DFT-PBEsol gives Ge4Sn3C [Pm, no. 6] a largest normal-mode wavenumber at the simulation cell's Brillouin-zone center of 513.7 cm-1.
DFT (r2SCAN) predicts that NaBaAs [F-43m] has a largest normal-mode wavenumber at the simulation cell's Brillouin-zone center of 162.1 cm-1.
PET-OMAD-S (machine-learned potential) predicts that AuPt2Hf [I4/mmm, no. 139] has a largest normal-mode wavenumber at the simulation cell's Brillouin-zone center of 164.9 cm-1.
SevenNet-0 (machine-learned potential) gives Ag2Ti3In [P4/mmm, no. 123] a largest normal-mode wavenumber at the simulation cell's Brillouin-zone center of 217.2 cm-1.
DFT (r2SCAN) gives scheelite-type strontium molybdate(VI) [I4_1/a, no. 88] a largest normal-mode wavenumber at the simulation cell's Brillouin-zone center of 902.4 cm-1.
r2SCAN+rVV10 predicts that MgGe3O4 [I4mm] has a largest normal-mode wavenumber at the simulation cell's Brillouin-zone center of 646.9 cm-1.
DFT-PBEsol gives AgKO2 [C2/c, no. 15] a largest normal-mode wavenumber at the simulation cell's Brillouin-zone center of 590.2 cm-1.
PET-OMat-S (machine-learned potential) predicts that lithium cobaltate (LiCoO2) [Pmmn, no. 59] has a largest normal-mode wavenumber at the simulation cell's Brillouin-zone center of 609.6 cm-1.
DFT (r2SCAN) predicts that stannite SnCoAg2S4 (ε_biax = +1.6% in the (100) plane, all other strains zero) has a largest normal-mode wavenumber at the simulation cell's Brillouin-zone center of 333.5 cm-1, a highest spin magnetic moment among all atomic sites of 2.404 μB, an E_strain of 4.614 meV atom⁻¹ and an average in-plane stress (tensile positive) of 1.985 GPa.
r2SCAN+D3(BJ) gives vacancy-ordered double perovskite Rb2TiCl6 [Fm-3m] a largest normal-mode wavenumber at the simulation cell's Brillouin-zone center of 333.3 cm-1.
PET-OMat-S+D3(BJ) (machine-learned potential) gives InYS3 [Cm, no. 8] a largest normal-mode wavenumber at the simulation cell's Brillouin-zone center of 368.0 cm-1.
hybrid DFT (HSE06) predicts that In2SrBa2AsP3 [Cm, no. 8] has a largest normal-mode wavenumber at the simulation cell's Brillouin-zone center of 304.4 cm-1 and an energy relative to the composition-weighted average of Ba2SrIn2As4 and Ba2SrIn2P4 in their C2/m forms of 5.779 meV atom⁻¹.
SevenNet-l3i5+D3(BJ) (machine-learned potential) gives SbAsO2F2 [P1, no. 1] a largest normal-mode wavenumber at the simulation cell's Brillouin-zone center of 743.4 cm-1 and an energy relative to the composition-weighted average of AsOF and SbOF in their P21 forms of 6.355 meV atom⁻¹.
PET-MAD-S 1.6 (machine-learned potential) gives Pt3Y2Ca [P4/mmm, no. 123] a largest normal-mode wavenumber at the simulation cell's Brillouin-zone center of 207.0 cm-1.
MACE-MPA-0+D3(BJ) (machine-learned potential) predicts that anticotunnite disodium sulfide has a largest normal-mode wavenumber at the simulation cell's Brillouin-zone center of 273.3 cm-1.
PBE0 predicts that VInF3 [Pm-3m] (-1% biaxial strain in the (111) plane) has a largest normal-mode wavenumber at the simulation cell's Brillouin-zone center of 495.5 cm-1, a highest spin magnetic moment among all atomic sites of 2.445 μB, an E_strain of 0.821 meV atom⁻¹ and an average in-plane stress (tensile positive) of -0.888 GPa.